Compound & Symmetry & Case & Functional & Remark & Result \\
\hline
Zr2S3Se & P3m1 & - & PBE+D3(BJ) & - & directional harmonic mean hole mass ⟨1/m_h*⟩⁻¹ 0.301 m_e \\
Y-Mn-Sn compound YMn6Sn6 & P6/mmm & - & SCAN & - & magnetic moment per atom 1.4 Bohr magnetons per atom \\
W2SeTe3 & - & 2D form & DFT-LDA & - & calculated electronic band gap 1.1 eV \\
Hf2Si3C5 & R3m & +3% biaxial strain in the (0001) plane & DFT (PBE) & - & cell length a 3.378 Å; lattice constant c 40.24 Å; crystal density 6.281 g/cm^3; mean nearest-neighbour distance 1.961 Å; shortest C–X distance (X in the first shell) 1.851 Å; first-shell C bond distance (max.) 2.120 Å \\
HgBe5Te6 (mercury beryllium telluride) & Cm & - & r2SCAN meta-GGA & - & cell volume per atom 25 Å^3/atom \\
rock-salt TiN & - & - & DFT (PBEsol) & without LO-TO splitting & highest-frequency Γ mode without LO–TO splitting 535 cm⁻¹ \\
ZrTaC2 & R-3m & - & DFT-LDA & - & DOS within ~0.2 eV of E_F 0.284 states/eV per atom; average Fermi velocity 7.178 10⁵ m/s \\
CrTiS4 (chromium titanium sulfide) & Cmmm & - & PET-OMat-S (machine-learned potential) & - & cell volume per atom 19 Å^3/atom \\